Calculated properties

At the DFT (r2SCAN) level, a neutral N vacancy in HfTiCN [R3m] (N-rich) shows a formation energy E$_f$ of 3.15 eV.
At the DFT (r2SCAN) level, Th3B2N3 [Cmmm] shows a density ρ of 10.88 g/cm³, an energy relative to the most stable decomposition products of 21 meV atom⁻¹, a cohesive energy of 6.97 eV/atom and a density of states at the Fermi level of 0.32 per eV per atom.